DFT results

| crystal | space group | case | method | result |
|---|---|---|---|---|
| monoclinic Ga₂O₃ | - | Ca_Ga–Be_Ga complex, charge -1, spin 1/2, on the Ga site with 4 O at a mean 1.84 Å and the Ga site with 6 O at a mean 2.00 Å, about C1 symmetry, nucleus: Be with 4 O at 1.63 to 1.73 Å, part of the defect, 1.73 Å from the atom with the most spin | HSE06 | isotropic ⁹Be hyperfine coupling a 3.71 MHz; axial ⁹Be hyperfine coupling b (A∥ = a + 2b) -1.38 MHz; quadrupole coupling eQVzz/h of ⁹Be 0.71 MHz; field-gradient asymmetry η 0.12; net spin on the atom (in its Voronoi cell) -0.007 electrons; net s spin on the atom (in its PAW sphere) -0.003 electrons |
| AlN | - | Mg_Al–Be_Al complex, charge 0, spin 1, about C1 symmetry, nucleus: Be with 3 N at 1.68 to 1.70 Å, part of the defect, 2.58 Å from the atom with the most spin | DD-PBE0 on HSE06 geometries | isotropic ⁹Be hyperfine coupling a 3.42 MHz; axial ⁹Be hyperfine coupling b (A∥ = a + 2b) -0.43 MHz; quadrupole coupling eQVzz/h of ⁹Be 2.03 MHz; net spin on the atom (in its Voronoi cell) 0.005 electrons |
| C | Fd3̄m | O_C–Be_C complex, charge +1, spin 1/2, about Cs symmetry, nucleus: Be with 3 C at 1.63 to 1.75 Å and 1 O at 1.64 Å, part of the defect, 1.75 Å from the atom with the most spin | DD-PBE0 on HSE06 geometries | isotropic ⁹Be hyperfine coupling a 2.65 MHz; axial ⁹Be hyperfine coupling b (A∥ = a + 2b) -3.69 MHz; quadrupole coupling eQVzz/h of ⁹Be -1.98 MHz; net spin on the atom (in its Voronoi cell) 0.110 electrons |